Computed values

We ran r2SCAN+rVV10 on HgCd3S4 (space group P-43m) (at 300 K) and found that its phonon thermal conductivity (κ$_{ph}$) is 2.1 W/mK, its κ$_{L}$ (isotopically pure) is 2.1 W/mK, its lattice thermal conductivity κ$_{L}$ for 100 nm grains is 1.6 W/mK, its phonon thermal diffusivity is 1.3 mm²/s, its ρc_v is 1.53 MJ/(m³ K) and its specific-heat-weighted anharmonic phonon linewidth in percent of frequency is 2.5. We ran DFT-r2SCAN on rhombohedral CuIn$_{4}$MnS$_{8}$ (space group R3m) (at 600 K) (remark: metallic, and in good metals electrons carry most of the heat; the lattice part leaves out scattering by electrons, so may be too high) and found that its phonon thermal conductivity (κ$_{ph}$) is 1.7 W/mK, its κ$_{L}$ (isotopically pure) is 1.7 W/mK, its lattice thermal conductivity κ$_{L}$ for 100 nm grains is 1.3 W/mK, its phonon thermal diffusivity is 0.90 mm²/s, its ρc_v is 1.90 MJ/(m³ K) and its specific-heat-weighted anharmonic phonon linewidth in percent of frequency is 6.7. When LaOBr (space group P4/nmm) (at 300 K) is calculated with DFT-r2SCAN, the phonon thermal conductivity (κ$_{ph}$) is 5.0 W/mK, the κ$_{L}$ (isotopically pure) is 5.1 W/mK, the lattice thermal conductivity κ$_{L}$ for 100 nm grains is 4.0 W/mK, the phonon thermal diffusivity is 3.0 mm²/s, the ρc_v is 1.71 MJ/(m³ K) and the specific-heat-weighted anharmonic phonon linewidth in percent of frequency is 1.9. We ran DFT-r2SCAN on monoclinic N$_{6}$ScW$_{2}$Y (space group C2/c) (at 300 K) and found that its κ$_{L}$,a is 8.1 W/mK, its lattice contribution to the b-axis thermal conductivity is 5.7 W/mK and its LTC along the c-axis is 11 W/mK. When cubic AlIrTiZn (space group F$\bar{4}$3m) (at 300 K) is calculated with DFT-r2SCAN, the phonon thermal conductivity (κ$_{ph}$) is 8.1 W/mK, the κ$_{L}$ (isotopically pure) is 8.3 W/mK, the lattice thermal conductivity κ$_{L}$ for 100 nm grains is 6.2 W/mK, the phonon thermal diffusivity is 3.1 mm²/s, the ρc_v is 2.64 MJ/(m³ K) and the specific-heat-weighted anharmonic phonon linewidth in percent of frequency is 1.4. When orthorhombic AlBMgO$_{4}$ (space group Pnma) (at 300 K) is calculated with DFT-r2SCAN, the κ$_{L}$,a is 12 W/mK, the lattice contribution to the b-axis thermal conductivity is 22 W/mK and the LTC along the c-axis is 23 W/mK. We ran r2SCAN+U on nickelaustinite AsCaHNiO$_{5}$ (at 300 K) and found that its κ$_{L}$,a is 3.7 W/mK, its lattice contribution to the b-axis thermal conductivity is 3.3 W/mK and its LTC along the c-axis is 4.1 W/mK. When olivine-type CaInS$_{4}$Yb (at 600 K) is calculated with r2SCAN+rVV10, the κ$_{L}$,a is 1.2 W/mK, the lattice contribution to the b-axis thermal conductivity is 2.0 W/mK and the LTC along the c-axis is 1.9 W/mK. We ran DFT-r2SCAN on monoclinic AsMgPSi (space group Cc) (at 300 K) and found that its κ$_{L}$,a is 18 W/mK, its lattice contribution to the b-axis thermal conductivity is 16 W/mK and its LTC along the c-axis is 18 W/mK. When AgBiP2S6 (space group P-1) (at 300 K) is calculated with r2SCAN+rVV10, the κ$_{L}$,a is 0.85 W/mK, the lattice contribution to the b-axis thermal conductivity is 0.68 W/mK and the LTC along the c-axis is 0.90 W/mK. We ran DFT-r2SCAN on cubic spinel zinc gallate (at 600 K) and found that its phonon thermal conductivity (κ$_{ph}$) is 10 W/mK, its κ$_{L}$ (isotopically pure) is 11 W/mK, its lattice thermal conductivity κ$_{L}$ for 100 nm grains is 6.0 W/mK, its phonon thermal diffusivity is 2.8 mm²/s, its ρc_v is 3.71 MJ/(m³ K) and its specific-heat-weighted anharmonic phonon linewidth in percent of frequency is 3.6. We ran r2SCAN+rVV10 on SrGaAlTe4 (space group P4/nbm) (at 300 K) and found that its κ$_{L}$,a is 1.5 W/mK, its lattice contribution to the b-axis thermal conductivity is 1.5 W/mK and its LTC along the c-axis is 2.6 W/mK. When tusionite (B$_{2}$MnO$_{6}$Sn) (at 300 K) is calculated with r2SCAN+U, the κ$_{L}$,a is 12 W/mK, the lattice contribution to the b-axis thermal conductivity is 12 W/mK and the LTC along the c-axis is 8.1 W/mK. We ran DFT-r2SCAN on orthorhombic Ba$_{2}$Lu$_{2}$O$_{5}$ (space group Ima2) (at 300 K) and found that its phonon thermal conductivity (κ$_{ph}$) is 2.5 W/mK, its κ$_{L}$ (isotopically pure) is 2.5 W/mK, its lattice thermal conductivity κ$_{L}$ for 100 nm grains is 1.8 W/mK, its phonon thermal diffusivity is 1.3 mm²/s, its ρc_v is 2.01 MJ/(m³ K) and its specific-heat-weighted anharmonic phonon linewidth in percent of frequency is 3.4. When bismuthinite (bismuth sulfide) (at 300 K) is calculated with r2SCAN+rVV10, the phonon thermal conductivity (κ$_{ph}$) is 1.4 W/mK, the κ$_{L}$ (isotopically pure) is 1.4 W/mK, the lattice thermal conductivity κ$_{L}$ for 100 nm grains is 1.1 W/mK, the phonon thermal diffusivity is 0.88 mm²/s, the ρc_v is 1.56 MJ/(m³ K) and the specific-heat-weighted anharmonic phonon linewidth in percent of frequency is 4.2. Experimentally, it has a thermal conductivity of 0.8 W/(m K) (undoped bulk). When tetragonal P$_{2}$S$_{6}$Zr (space group P4$_{2}$/m) (at 300 K) is calculated with DFT-r2SCAN, the κ$_{L}$,a is 2.0 W/mK, the lattice contribution to the b-axis thermal conductivity is 2.0 W/mK and the LTC along the c-axis is 1.8 W/mK.